DFT results

Formula, Case, Theory, Remark, Result
polar o-phase (Pca21) Hf0.5Zr0.5O2 (111) layer between two grounded Pt (111) contacts, "6 cation planes thick, ordered alloy, fcc Pt strained to fit the film, abrupt single-domain model, polarization counted from cubic fluorite, with 1/2 O added and 1/2 H added for each outermost cation at its top interface", r2SCAN+rVV10, not checked against measurements; an electrode reconstructed, ferroelectric modulation of the two-interface mean electron barrier (P↑ minus P↓) -0.01 eV; net energy change on reversing the polarization from down to up -0.25 J/m^2; V_TE at which both polarities are equally favorable in energy (first-order estimate) 0.41 V
wurtzite-phase Al0.67Sc0.33N(0001) layer between two molybdenum (110) contacts held at the same potential, "8 cation planes thick, ordered alloy with zigzag chains of the rarer cation, bcc Mo strained to fit the film, abrupt single-domain model, with Hf in place of all the outermost cations at its top interface", RPBE on r2SCAN+rVV10 geometries, not checked against measurements, ferroelectric modulation of the two-interface mean electron barrier (P↑ minus P↓) -0.25 eV; net energy change on reversing the polarization from down to up -1.19 J/m^2
short-circuited Mo(110)/HfO2(001)/Mo(110) capacitor with a polar Pca2_1 film, "8 cation planes thick, bcc Mo strained to fit the film, abrupt single-domain model, polarization counted from cubic fluorite, with 1/2 O removed and 1/2 N added for each outermost cation at its top interface", RPBE on r2SCAN+rVV10 geometries, not checked against measurements, ferroelectric modulation of the two-interface mean electron barrier (P↑ minus P↓) -0.52 eV; net energy change on reversing the polarization from down to up 0.10 J/m^2
short-circuited RuO2(100)/Hf0.5Zr0.5O2(001)/RuO2(100) capacitor with a polar Pca2_1 film and O-terminated electrodes, "8 cation planes thick, ordered alloy, rutile RuO2 strained to fit the film, abrupt single-domain model, polarization counted from cubic fluorite, with 1/2 H added for each outermost cation at its top interface", LDA on r2SCAN+rVV10 geometries, not checked against measurements; an electrode reconstructed; sensitive to spin, ferroelectric modulation of the two-interface mean electron barrier (P↑ minus P↓) 0.36 eV